Computed values

compound & system & functional & remark & result \\
\hline
P_Cl in free-standing monolayer β-ZrNCl & - & rev-vdW-DF2 & such values missed their lab check & transition level above valence band (+2/+1) -0.08 eV; transition level below conduction band (+2/+1) 2.00 eV; transition level relative to the vacuum level (+2/+1) -6.96 eV; transition level above valence band (+1/0) 0.84 eV; transition level below conduction band (+1/0) 1.07 eV; transition level relative to the vacuum level (+1/0) -6.03 eV \\
bare hexagonal La2O3(0001) & C atom (bonded to 3 F and C; one of 2 alike) of intact adsorbed hexafluoroacetylacetone (enol), coverage 0.83 per nm² & r2SCAN ΔSCF on r2SCAN+rVV10 geometries & its lab check passed, but had no case like this; a little less sure, as it converged slowly & core-level C 1s binding energy (from the vacuum level of the adsorbate-free surface, calibrated to one measured line) 296.73 eV \\
N$_2$H$_4$ adsorbed on the (211) surface of iridium precovered with 1.6 hfac per nm² & 1.82 nm² cell, hfac: hexafluoroacetylacetonate & optB88-vdW//rev-vdW-DF2 & the same calculation in rev-vdW-DF2 missed its lab check on clean surfaces; the clean surface's cell may differ in width & change in adsorption energy from the clean surface (positive if weaker) -0.67 eV \\
beta-gallium oxide & selenium at the oxygen position, O site, CN = 3 (Ga), d$_{avg}$ = 1.91 Å, M = 1 μB (q = +3), 0 μB (q = +2) & r²SCAN & one charge is never the lowest (negative U); such values missed their lab check & effective phonon energy (charge +3, along the +3/+2 configuration coordinate) 20 meV; relaxation energy (charge +2, from the geometry of charge +3) 1.10 eV; Huang Rhys factor (charge +2, from the geometry of charge +3) 37; effective phonon energy (charge +2, along the +3/+2 configuration coordinate) 24 meV; emission width at 0 K (electron capture at charge +3) 0.49 eV \\
ZB gallium arsenide & arsenic monovacancy complexed with nitrogen at the arsenic position, total magnetic moment 1 μB for q = 0 and 0 μB for q = -1, metastable configuration at q = 0 & r²SCAN & one charge is never the lowest (negative U); one vibration describes it poorly; from an extrapolated curve; such values missed their lab check & Huang Rhys factor (charge 0, from the geometry of charge -1) 49 \\
indium zinc oxide (amorphous, 1 In per 1 Zn) & In atom (bonded to 5 O and 1 H; to 5 O without the defect; 1.92 Å from the defect) at an O vacancy with one H 4.1 Å away (charge -1; as H on metal; the missing O was bonded to 2 In and 2 Zn; the metals nearest to the vacant site are Zn at 1.6 Å, In at 1.8 Å, In at 2.5 Å, In at 3.1 Å and Zn at 3.3 Å) & r²SCAN & such values missed their lab check, which had only other elements; a learned potential made the glass; metals trap two of the electrons, and in HSE06 such forms are almost never as stable as charge +1 & quadrupole coupling C_Q of ¹¹⁵In -195 MHz; field-gradient asymmetry η 0.15 \\
InP(110) (clean surface) & reaction Si2H6(g) → SiH3* + SiH3* (dissociative adsorption; SiH3 goes to the In atom and SiH3 to the P atom) at two top atoms that face each other across a trough (bare In and bare P), simulation box cross-sectional area: 1.47 nm2 & transition-state theory on RPBE//r2SCAN+rVV10 & r2SCAN+rVV10 missed its lab check on barriers & log10 of the rate of crossing the barrier in s⁻¹ (from the gas at 1 Torr, per free site, 400 °C) -7.5; log10 of the rate of crossing the barrier in s⁻¹ (from the gas at 1 Torr, per free site, 550 °C) -5.8; log10 of the rate of crossing the barrier in s⁻¹ (from the gas at 1 Torr, per free site, 700 °C) -4.6 \\
amorphous phase of GeSe & reaction Ge-Ge + NH3 → Ge-NH2 + H-Ge of one molecule with one Ge-Ge bond, mean value for 3 representative bonds & r2SCAN on r2SCAN+rVV10 geometries & barely checked against measurements; a learned potential made the glass; probably about 0.2 eV too low, to judge by coupled cluster on molecules; many such bonds gave no path; at some sites the attacked bond doesn't fully break; at some sites it includes a lasting rearrangement of the glass & transition-state energy (relative to the free gas and the empty glass) 2.48 eV \\